When Li2AgHF2 (P-3m1) (-2.25% biaxial strain in the (0001) plane) is calculated with GGA-PBE, the near-Fermi-level density of states (DOS, window half-width ≈ 0.2 eV) is 0.065 states/eV per atom.

We ran HSE06 hybrid DFT on a 2D sheet of ordered SbOCl0.5Br0.5 and found that its ionization energy is 7.32 eV.

We ran MACE-MPA-0 (machine-learned potential) on monoclinic ordered Ta3.5Nb0.5CN (Pm) (-2.4% biaxial strain in the (010) plane) and found that its total energy per atom referenced to zero strain is 26.07 meV/atom and its mean in-plane stress σ∥ (positive = tensile) is -13.41 GPa.

When W2MoCrN4 (P3m1) (+1% biaxial strain in the (10-10) plane) is calculated with SevenNet-0 (machine-learned potential), the total energy per atom referenced to zero strain is 2.919 meV/atom and the mean in-plane stress σ∥ (positive = tensile) is 4.973 GPa.

We ran WC on In2GaAlN4 (Pm) (+1% biaxial strain in the (010) plane) and found that its calculated lowest direct band-gap energy E_dir is 0.689 eV.

In the lab, SiO2 (amorphous) shows an electron mass of 0.5 m_e (film, tunnelling effective mass, thermally grown thin oxide, Fowler-Nordheim tunnelling). When high quartz (SiO2) is calculated with TPSS, the me* is 0.52 m_0.

When tetragonal Au2SbBi (P4/mmm) is calculated with rev-vdW-DF2 (remark: without LO-TO splitting), the top zone-centre optical mode is 152 cm⁻¹.

When monoclinic Hf3ZrCN3 (Pm) (+2.4% uniaxial strain along [100]) is calculated with PET-OMAD-S (machine-learned potential), the volume is 11.9 A^3/atom.